{"formula": "Al₃AsSb₂", "sg": "#119", "case": "-1.5% uniaxial deformation along [001]", "xc": "PET-OMat-S+D3(BJ) (machine-learned potential)", "E_strained − E_unstrained [meV atom⁻¹]": 1.168, "uniaxial stress (+ tensile, − compressive) [GPa]": -0.864}
{"formula": "CsCuS", "sg": "Cmcm", "case": "+1.2% uniaxial strain along [010]", "xc": "PBEsol", "E_strained − E_unstrained [meV atom⁻¹]": 0.362, "uniaxial stress (+ tensile, − compressive) [GPa]": 0.296}
{"formula": "B2 RuAl", "sg": "#221", "case": "-3% uniaxial deformation along [111]", "xc": "CHGNet 0.3.0 (machine-learned potential)", "E_strained − E_unstrained [meV atom⁻¹]": 5.321, "uniaxial stress (+ tensile, − compressive) [GPa]": -4.546}
{"formula": "LaBiAl₂O₆", "sg": "#44", "case": "-1.5% uniaxial deformation along [100]", "xc": "PBEsol", "E_strained − E_unstrained [meV atom⁻¹]": 2.442, "uniaxial stress (+ tensile, − compressive) [GPa]": -4.885}